First-principles data

Cr_Ge in GeSi₃ (space group P-4m2, no. 115) (chemically ordered alloy) was studied in DD-RSH-CAM (remark: this charge state isn't settled), where its closest chromium–silicon distance, charge state +1 equals 2.48 angstrom, its off-centre displacement of the Cr atom at charge +1 equals 0.10 angstrom, its closest chromium–silicon distance, charge state 0 equals 2.46 angstrom, its off-centre displacement of the Cr atom at charge 0 equals 0.07 angstrom, its closest chromium–silicon distance, charge state -1 equals 2.44 angstrom and its off-centre displacement of the Cr atom at charge -1 equals 0.08 angstrom.
Cr on C's site in 3C-SiC (space group F-43m) was studied in DFT-r2SCAN, where its closest chromium–silicon distance, charge state 0 equals 2.14 angstrom and its off-centre displacement of the Cr atom at charge 0 equals 1.16 angstrom.
Cr on Si's site in diamond cubic Si (space group Fd-3m) was studied in DFT-r2SCAN, where its closest chromium–silicon distance, charge state 0 equals 2.40 angstrom, its off-centre displacement of the Cr atom at charge 0 equals 0.14 angstrom, its closest chromium–silicon distance, charge state -1 equals 2.39 angstrom and its off-centre displacement of the Cr atom at charge -1 equals 0.07 angstrom.